First-principles data

Ge–Si bond cleavage in GeH<sub>2</sub>(OH)-SiH<sub>3</sub> (a cluster model of SiGe) by F⁻ in aqueous solution (3 additional explicit water molecules, 1 M etchant, associative mechanism) was studied in LC-ωPBE-D3(BJ)/SMD//B3LYP-D4 (remark: this method missed its lab check; no saddle was found, so a constrained structure stands in for it; in ωB97M-V/SMD it lies below a neighboring minimum, so is no barrier from that side), where its TS3 free energy referenced to the free reactants (Ge-O bond making, 25 °C) equals 147.9 kJ/mol. adsorbed Ti(NH<sub>2</sub>)F on N/Ti-terminated TiN(100) was studied in rev-vdW-DF2, where its total net Bader charge summed over the adsorbate atoms equals -0.11 e, its adsorbate-induced work function change, one adsorbate per 1.07 nm² equals 0.02 eV and its highest-frequency harmonic mode of the adsorbate equals 3435 cm⁻¹. Within r2SCAN with HSE06 band edges, interstitial Si in B-Ta2O5 [C2/c] (remark: a lower state may be missing; a further charge may be stable) is found to have a most positive stable charge of 4 e and a minimum stable charge state of 2 e. the gas-phase dissociative ionization e⁻ + Si(OH)(OtBu) → Si(OH) + OtBu⁺ (rearranged) + 2 e⁻ was studied in ωB97M-V//ωB97X-D3(BJ) (remark: not checked against measurements), where its thermodynamic threshold (T = 0 K) equals 10.72 eV.